Computed values

DFT (PBEsol) predicts that the band of the Ge-H stretch of GeH bonded to three Si (one mode per cell) at the reacting site before the step Si-H* + MoO2Cl2 → Si-MoO2Cl* + HCl on Si0.5Ge0.5(100)-(2×1), with one H on each dimer atom (1.2 nm² cell) (remark: one random arrangement of the alloy) has a bond length averaged over the stretching bonds of 1.547 Å.
ωB97M-V//PBE0-D3(BJ) gives the gas-phase reaction HfCl3 → HfCl2 + Cl (remark: not checked against measurements; spin-contaminated) a reaction enthalpy at 298 K of 490.7 kJ/mol.